Simulation summary

compound, space group, functional, remark, result
Tl2SnSb2S6, No. 147, HSE06, -, "HSE06 Fermi surface complexity factor for electrons 1; HSE06 conduction-band effective mass in the light-mass direction 0.36 m0; largest principal electron effective mass (HSE06) 0.46 m0; min[E_CB2(k) − E_CB1(k)] for k near the CBM (HSE06) 1.26 eV; assured electron complexity factor (HSE06) 1; assured m*_DOS,e (HSE06) 0.39 m0"
chalcopyrite cadmium silicon arsenide, -, HSE06, -, "HSE06 Fermi surface complexity factor for electrons 0.9; HSE06 conduction-band effective mass in the light-mass direction 0.09 m0; largest principal electron effective mass (HSE06) 0.10 m0; min[E_CB2(k) − E_CB1(k)] for k near the CBM (HSE06) 0.14 eV; assured electron complexity factor (HSE06) 0.9; assured m*_DOS,e (HSE06) 0.09 m0"
cadmium manganese chloride CdMn2Cl6, No. 162, HSE06, without spin-orbit coupling, "HSE06 Fermi surface complexity factor for electrons 0.9; HSE06 conduction-band effective mass in the light-mass direction 0.50 m0; largest principal electron effective mass (HSE06) 0.71 m0; min[E_CB2(k) − E_CB1(k)] for k near the CBM (HSE06) 0.47 eV; assured electron complexity factor (HSE06) 0.9; assured m*_DOS,e (HSE06) 0.48 m0"
FeSi-type ruthenium monosilicide, -, HSE06, -, "HSE06 Fermi surface complexity factor for electrons 21.5; HSE06 conduction-band effective mass in the light-mass direction 1.65 m0; largest principal electron effective mass (HSE06) 1.65 m0; min[E_CB2(k) − E_CB1(k)] for k near the CBM (HSE06) 0.05 eV; assured electron complexity factor (HSE06) 16.7; assured m*_DOS,e (HSE06) 9.84 m0"
ZnGa4As4S, No. 160, HSE06, -, "HSE06 Fermi surface complexity factor for electrons 0.9; HSE06 conduction-band effective mass in the light-mass direction 0.09 m0; largest principal electron effective mass (HSE06) 0.10 m0; min[E_CB2(k) − E_CB1(k)] for k near the CBM (HSE06) 0.18 eV; assured electron complexity factor (HSE06) 0.9; assured m*_DOS,e (HSE06) 0.09 m0"
copper zinc gallium telluride CuZn2GaTe4, No. 121, HSE06, -, "HSE06 Fermi surface complexity factor for electrons 1.1; HSE06 conduction-band effective mass in the light-mass direction 0.17 m0; largest principal electron effective mass (HSE06) 0.19 m0; min[E_CB2(k) − E_CB1(k)] for k near the CBM (HSE06) 0.60 eV; assured electron complexity factor (HSE06) 0.9; assured m*_DOS,e (HSE06) 0.12 m0"
stannite Cu2HgGeTe4, -, HSE06, -, "HSE06 Fermi surface complexity factor for electrons 1.8; HSE06 conduction-band effective mass in the light-mass direction 0.17 m0; largest principal electron effective mass (HSE06) 0.19 m0; min[E_CB2(k) − E_CB1(k)] for k near the CBM (HSE06) 1.53 eV; assured electron complexity factor (HSE06) 0.9; assured m*_DOS,e (HSE06) 0.10 m0"
zinc cyanamide (ZnCN2), No. 122, HSE06, -, "HSE06 Fermi surface complexity factor for electrons 1; HSE06 conduction-band effective mass in the light-mass direction 0.76 m0; largest principal electron effective mass (HSE06) 0.87 m0; min[E_CB2(k) − E_CB1(k)] for k near the CBM (HSE06) 0.82 eV; assured electron complexity factor (HSE06) 1; assured m*_DOS,e (HSE06) 0.78 m0"
zinc blende GeSi, -, HSE06, -, "HSE06 Fermi surface complexity factor for electrons 8.3; HSE06 conduction-band effective mass in the light-mass direction 0.28 m0; largest principal electron effective mass (HSE06) 0.28 m0; min[E_CB2(k) − E_CB1(k)] for k near the CBM (HSE06) 0.28 eV; assured electron complexity factor (HSE06) 8.3; assured m*_DOS,e (HSE06) 1.14 m0"
tin tungsten oxide Sn5W8O22, No. 176, HSE06, -, "HSE06 Fermi surface complexity factor for electrons 2; HSE06 conduction-band effective mass in the light-mass direction 3.70 m0; largest principal electron effective mass (HSE06) 9.86 m0; min[E_CB2(k) − E_CB1(k)] for k near the CBM (HSE06) 0.00 eV; assured electron complexity factor (HSE06) 1.5; assured m*_DOS,e (HSE06) 5.12 m0"
zinc beryllium oxide Zn2BeO3, No. 44, HSE06, -, "HSE06 Fermi surface complexity factor for electrons 1; HSE06 conduction-band effective mass in the light-mass direction 0.34 m0; largest principal electron effective mass (HSE06) 0.35 m0; assured electron complexity factor (HSE06) 1; assured m*_DOS,e (HSE06) 0.33 m0; heavier-carrier mean m* from HSE06 1.199 m0"
SrBi2O6, P-31m, HSE06, -, "HSE06 Fermi surface complexity factor for electrons 1; HSE06 conduction-band effective mass in the light-mass direction 0.38 m0; largest principal electron effective mass (HSE06) 0.55 m0; min[E_CB2(k) − E_CB1(k)] for k near the CBM (HSE06) 2.43 eV; assured electron complexity factor (HSE06) 1; assured m*_DOS,e (HSE06) 0.42 m0"
AgGa3As2Se2, No. 115, HSE06, -, "HSE06 Fermi surface complexity factor for electrons 1; HSE06 conduction-band effective mass in the light-mass direction 0.08 m0; largest principal electron effective mass (HSE06) 0.12 m0; min[E_CB2(k) − E_CB1(k)] for k near the CBM (HSE06) 1.02 eV; assured electron complexity factor (HSE06) 1; assured m*_DOS,e (HSE06) 0.09 m0"
tin(II) thiocyanate (Sn(SCN)2), No. 2, HSE06, -, "HSE06 Fermi surface complexity factor for electrons 1.4; HSE06 conduction-band effective mass in the light-mass direction 0.75 m0; largest principal electron effective mass (HSE06) 5.28 m0; min[E_CB2(k) − E_CB1(k)] for k near the CBM (HSE06) 0.52 eV; assured electron complexity factor (HSE06) 1.4; assured m*_DOS,e (HSE06) 1.79 m0"
Mg2SnGeP4, I-4, HSE06, -, "HSE06 Fermi surface complexity factor for electrons 1.7; HSE06 conduction-band effective mass in the light-mass direction 0.41 m0; largest principal electron effective mass (HSE06) 0.49 m0; min[E_CB2(k) − E_CB1(k)] for k near the CBM (HSE06) 0.10 eV; assured electron complexity factor (HSE06) 1.1; assured m*_DOS,e (HSE06) 0.42 m0"
hexagonal zinc telluride, No. 186, HSE06, -, "HSE06 Fermi surface complexity factor for electrons 1; HSE06 conduction-band effective mass in the light-mass direction 0.11 m0; largest principal electron effective mass (HSE06) 0.14 m0; min[E_CB2(k) − E_CB1(k)] for k near the CBM (HSE06) 0.06 eV; assured electron complexity factor (HSE06) 1; assured m*_DOS,e (HSE06) 0.12 m0"
MgGa2SiN4, No. 31, HSE06, -, "HSE06 Fermi surface complexity factor for electrons 1; HSE06 conduction-band effective mass in the light-mass direction 0.27 m0; largest principal electron effective mass (HSE06) 0.30 m0; min[E_CB2(k) − E_CB1(k)] for k near the CBM (HSE06) 2.03 eV; assured electron complexity factor (HSE06) 1; assured m*_DOS,e (HSE06) 0.28 m0"
In3SbSe6, No. 2, HSE06, -, "HSE06 Fermi surface complexity factor for electrons 2.2; HSE06 conduction-band effective mass in the light-mass direction 0.28 m0; largest principal electron effective mass (HSE06) 2.36 m0; min[E_CB2(k) − E_CB1(k)] for k near the CBM (HSE06) 0.07 eV; assured electron complexity factor (HSE06) 2.2; assured m*_DOS,e (HSE06) 0.94 m0"
CdGa4Sb4Se, R3m, HSE06, -, "HSE06 Fermi surface complexity factor for electrons 0.8; HSE06 conduction-band effective mass in the light-mass direction 0.05 m0; largest principal electron effective mass (HSE06) 0.06 m0; min[E_CB2(k) − E_CB1(k)] for k near the CBM (HSE06) 0.21 eV; assured electron complexity factor (HSE06) 0.8; assured m*_DOS,e (HSE06) 0.05 m0"
chalcopyrite-type zinc tin phosphide, -, HSE06, -, "HSE06 Fermi surface complexity factor for electrons 0.9; HSE06 conduction-band effective mass in the light-mass direction 0.12 m0; largest principal electron effective mass (HSE06) 0.12 m0; min[E_CB2(k) − E_CB1(k)] for k near the CBM (HSE06) 0.25 eV; assured electron complexity factor (HSE06) 0.9; assured m*_DOS,e (HSE06) 0.11 m0"
barium gold tin sulfide BaAu2SnS4, No. 20, HSE06, -, "HSE06 Fermi surface complexity factor for electrons 1; HSE06 conduction-band effective mass in the light-mass direction 0.35 m0; largest principal electron effective mass (HSE06) 0.57 m0; min[E_CB2(k) − E_CB1(k)] for k near the CBM (HSE06) 0.65 eV; assured electron complexity factor (HSE06) 1; assured m*_DOS,e (HSE06) 0.40 m0"
strontium pyroantimonate (Sr2Sb2O7), No. 74, HSE06, -, "HSE06 Fermi surface complexity factor for electrons 1; HSE06 conduction-band effective mass in the light-mass direction 0.31 m0; largest principal electron effective mass (HSE06) 0.35 m0; assured electron complexity factor (HSE06) 1; assured m*_DOS,e (HSE06) 0.33 m0; min[E_CB2(k) − E_CB1(k)] for k near the CBM (HSE06) 3.28 eV"
ullmannite-type IrSbSe, -, HSE06, -, "HSE06 Fermi surface complexity factor for electrons 4.1; HSE06 conduction-band effective mass in the light-mass direction 1.57 m0; largest principal electron effective mass (HSE06) 1.57 m0; min[E_CB2(k) − E_CB1(k)] for k near the CBM (HSE06) 0.03 eV; assured electron complexity factor (HSE06) 3.7; assured m*_DOS,e (HSE06) 2.56 m0"
Ga5P3Se3, No. 25, HSE06, -, "HSE06 Fermi surface complexity factor for electrons 1; HSE06 conduction-band effective mass in the light-mass direction 0.16 m0; largest principal electron effective mass (HSE06) 0.38 m0; min[E_CB2(k) − E_CB1(k)] for k near the CBM (HSE06) 0.19 eV; assured electron complexity factor (HSE06) 1; assured m*_DOS,e (HSE06) 0.24 m0"
CuGaGeS4, I-4, HSE06, -, "HSE06 Fermi surface complexity factor for electrons 1.1; HSE06 conduction-band effective mass in the light-mass direction 0.25 m0; largest principal electron effective mass (HSE06) 0.31 m0; min[E_CB2(k) − E_CB1(k)] for k near the CBM (HSE06) 0.90 eV; assured electron complexity factor (HSE06) 0.9; assured m*_DOS,e (HSE06) 0.25 m0"
ZnAlAsS, No. 160, HSE06, -, "HSE06 Fermi surface complexity factor for electrons 1; HSE06 conduction-band effective mass in the light-mass direction 0.19 m0; largest principal electron effective mass (HSE06) 0.22 m0; min[E_CB2(k) − E_CB1(k)] for k near the CBM (HSE06) 1.35 eV; assured electron complexity factor (HSE06) 1; assured m*_DOS,e (HSE06) 0.20 m0"
Ag2CdSiTe4, I-42m, HSE06, -, "HSE06 Fermi surface complexity factor for electrons 0.9; HSE06 conduction-band effective mass in the light-mass direction 0.11 m0; largest principal electron effective mass (HSE06) 0.13 m0; min[E_CB2(k) − E_CB1(k)] for k near the CBM (HSE06) 1.16 eV; assured electron complexity factor (HSE06) 0.9; assured m*_DOS,e (HSE06) 0.11 m0"
strontium indium arsenide SrIn2As2, No. 194, HSE06, -, "HSE06 Fermi surface complexity factor for electrons 1; HSE06 conduction-band effective mass in the light-mass direction 0.02 m0; largest principal electron effective mass (HSE06) 0.07 m0; min[E_CB2(k) − E_CB1(k)] for k near the CBM (HSE06) 1.03 eV; assured electron complexity factor (HSE06) 1; assured m*_DOS,e (HSE06) 0.04 m0"
Ca4ZnO5, I4, HSE06, -, "HSE06 Fermi surface complexity factor for electrons 1; HSE06 conduction-band effective mass in the light-mass direction 0.42 m0; largest principal electron effective mass (HSE06) 0.44 m0; min[E_CB2(k) − E_CB1(k)] for k near the CBM (HSE06) 2.22 eV; assured electron complexity factor (HSE06) 1; assured m*_DOS,e (HSE06) 0.42 m0"
BaSi2-type barium digermanide, -, HSE06, -, "HSE06 Fermi surface complexity factor for electrons 2.4; HSE06 conduction-band effective mass in the light-mass direction 0.35 m0; largest principal electron effective mass (HSE06) 0.77 m0; min[E_CB2(k) − E_CB1(k)] for k near the CBM (HSE06) 0.00 eV; assured electron complexity factor (HSE06) 2.4; assured m*_DOS,e (HSE06) 0.83 m0"
HgGa4Sb4Te, No. 160, HSE06, -, "HSE06 Fermi surface complexity factor for electrons 0.8; HSE06 conduction-band effective mass in the light-mass direction 0.03 m0; largest principal electron effective mass (HSE06) 0.04 m0; min[E_CB2(k) − E_CB1(k)] for k near the CBM (HSE06) 0.20 eV; assured electron complexity factor (HSE06) 0.8; assured m*_DOS,e (HSE06) 0.03 m0"
thallium terbium chloride TlTbCl4, No. 15, HSE06, without spin-orbit coupling, "HSE06 Fermi surface complexity factor for electrons 2.1; HSE06 conduction-band effective mass in the light-mass direction 1.42 m0; largest principal electron effective mass (HSE06) 3.68 m0; min[E_CB2(k) − E_CB1(k)] for k near the CBM (HSE06) 0.00 eV; assured electron complexity factor (HSE06) 1.8; assured m*_DOS,e (HSE06) 3.07 m0"